At the r²SCAN level, LiPrGe2 (Pnma, No. 62) shows a shear modulus of 45.1 GPa, a Young's modulus of 108 GPa, a Poisson's ratio of 0.20, a density ρ of 5.79 g/cm³, a K of 57.4 GPa and a universal elastic anisotropy index of 0.65.
At the r²SCAN+rVV10 level, Sr4SbAsBr2 (P2/m, No. 10) shows a calculated direct gap Eg,dir with spin-orbit coupling included of 1.20 eV.
At the HSE06 level, PtSc6Se3S2 (C2/m, No. 12) shows a calculated bandgap energy of 0.00 eV.
According to r²SCAN, SrLa8Co4 (I4/m, No. 87) has a shear modulus of 7.7 GPa, a Young's modulus of 21.3 GPa, a Poisson's ratio of 0.38, a density ρ of 5.75 g/cm³, a K of 27.4 GPa and a universal elastic anisotropy index of 2.1.
According to r²SCAN, CeCoCd (Cmcm) has an imaginary dielectric function ε2 (interband only) at 3 eV of 20 and an imaginary dielectric function ε2 (interband only) at 5 eV of 6.1.
At the r²SCAN+U+rVV10 level, Cs2SrFeBr6 (C2/m) shows an E_form of -1.80 eV per atom.
At the r²SCAN+rVV10 level, Tl9ThTe6 (I4/m, No. 87) shows a 5s-projected electron count per Te site in the occupied bands of 1.7, an occupied Te 5s band center relative to the Fermi level of -11.64 eV, a 5p-projected electron count per Te site in the occupied bands of 4.3 and an occupied Te 5p band center relative to the Fermi level of -2.99 eV.
At the r²SCAN level, LuIn2Sn (P4/mmm, No. 123) shows a Fermi-level DOS projected onto Lu 5d orbitals (per eV per Lu atom) of 0.51, a Fermi-level DOS projected onto Lu 4f orbitals (per eV per Lu atom) of 0.002, a Fermi-level DOS projected onto In 5s orbitals (per eV per In atom) of 0.095, a Fermi-level DOS projected onto In 5p orbitals (per eV per In atom) of 0.29, a Fermi-level DOS projected onto Sn 5s orbitals (per eV per Sn atom) of 0.088 and a Fermi-level DOS projected onto Sn 5p orbitals (per eV per Sn atom) of 0.27.